DFT results

According to transition-state theory on HSE06-D3(BJ)//r2SCAN+rVV10, the reaction O-H* + Ru(EtCp)2 → O-Ru(EtCp)* + EtCpH (Ru(EtCp)2 = bis(ethylcyclopentadienyl)ruthenium) at a full inhibitor layer of pivalic acid (bound by tBuCOOH + OH* → C5H9O2* + H2O; 0.7 per nm²) on methylated amorphous SiO2 with 2.8 Si-CH3/nm² and 1.4 OH/nm² (model of SiOCH) (1.45 nm² supercell, gas pressure 10 Pa) (remark: not checked against measurements; one patch of a glass that a learned potential made; the slab may have a lower form; with estimated vibrations) has a log10 of the net rate per site in s⁻¹, ignoring competing reactions (150 °C) of -23.8, a log10 of the net rate per site in s⁻¹, ignoring competing reactions (250 °C) of -19.2 and a log10 of the net rate per site in s⁻¹, ignoring competing reactions (350 °C) of -16.2.
According to PBEsol ΔSCF on r2SCAN+rVV10 geometries, a C atom (in C3H8N; bonded to 2 H, N and C) of the adsorbed product of the step Si-H* + Hf(NEtMe)4 → Si-NEtMe* + HfH(NEtMe)3 on Si(100)-(2×1), with one H on each dimer atom (coverage 0.85 per nm²) (remark: the product may have lower forms) has a core-level C 1s binding energy (from the vacuum level of the adsorbate-free surface, calibrated to one measured line) of 290.12 eV.
At the r2SCAN+rVV10 level, adsorbed HfCl4 on fluorinated bixbyite-phase Y2O3(111) with a bridging F density of 3.1 nm⁻² (molecular adsorption, coverage 0.52 nm⁻²) (remark: not checked against measurements; partly dissociated, with a bond stretched by over 18%) shows an adsorption energy (negative if bound) of -3.21 eV.
At the HSE06 (relaxed in HSE06) level, fluorine substituting for oxygen in amorphous indium zinc oxide with In:Zn = 1:5 (O site originally coordinated by two Zn (2.00, 2.11 Å) and two In (2.15, 2.21 Å), Fermi level at the CBM, relative to ½F2 and ½O2) (remark: a learned potential made the glass; not checked against measurements; one site in one model) shows a formation energy (charge +1) of -1.51 eV and a formation energy (charge -1) of 0.03 eV.
According to DFT (r2SCAN), the Σ99 (771)[1-10] symmetric tilt grain boundary in fcc Au (remark: a lower structure may exist; may depend on the cell's size) has a shortest Au-Au distance of 2.69 Å.
According to transition-state theory on rev-vdW-DF2//r2SCAN+rVV10, the reaction Hf(NMe2)4 → C8H23HfN4* + H* (by C-H scission; Hf(NMe2)4 = tetrakis(dimethylamido)hafnium) at a full inhibitor layer of diethyl sulfide (bound by Et2S → C2H5S* + C2H5*; 2.7 per nm²) on clean W(110) surface (1.48 nm² supercell, gas pressure 10 Pa) (remark: not checked against measurements; the inhibitors move aside, over an unknown barrier; with estimated vibrations) has a Arrhenius activation energy of the reaction from the adsorbed state (250 °C) of 1.35 eV, a log10 of the rate constant of the reaction from the adsorbed state in s⁻¹ (250 °C) of -4.4, a log10 of the reverse rate constant in s⁻¹ (250 °C) of 5.9 and a log10 of the reaction probability per collision (250 °C) of -18.6.
According to hybrid DFT (HSE06), an O vacancy near the interface of amorphous Al2O3 on β-Ga2O3(-201) (3.3 Å into the β-Ga2O3 from interface 1, total charge +1, reaction: H in the O vacancy → the vacancy + H on a nearby anion) (remark: one path at one site in one model; the products have a lower arrangement; not checked against measurements) has a reverse barrier of 0.43 eV and a reaction energy (final less initial state) of 1.99 eV.
According to r2SCAN+rVV10, initially bare Mo(100), after adsorbing 1.3 F per nm² (0.79 nm² cell) (remark: a rebuilt layer, which a real surface needn't reach; r2SCAN+rVV10's magnetism here may be an artefact; this method missed its lab check on level shifts) has a work function of 4.31 eV and a change in work function from the unmodified surface of 0.16 eV.